Q: What does PET-OMat-S (machine-learned potential) give for Cr2Ru3Ir3 (space group No. 69)?
A: The elastic-constant Debye temperature T_D is 465.4 K.

Task: estimate the LDA result for CaLu2SbN (space group No. 123) (lattice fixed to that of CaLa2SbN).
Answer: DOS within ~0.2 eV of E_F 0.932 states/eV per atom

Q: What does SOGGA give for zircon DyVO4?
A: The magnetic moment per atom is 0.83 μB per atom.

Q: What does LDA give for Pt4Pd (space group R-3m)?
A: The DOS within ~0.2 eV of E_F is 1.753 states/eV per atom.